[GGA-PBEsol] Sn2ZrNbO6 (R3m): electronic density of states near the Fermi level (within about 0.2 eV) = 0.430 states/eV per atom, shear modulus (VRH average) = 39.22 GPa, E_VRH = 107.3 GPa, stiffness matrix element C11 = 208.8 GPa, stiffness matrix element C12 = 119.6 GPa, stiffness matrix element C13 = 107.3 GPa
[r²SCAN+rVV10] Hf₂NbN₃ (P-3m1), uniaxially strained by +3% along [0001]: electronic density of states near the Fermi level (within about 0.2 eV) = 0.315 states/eV per atom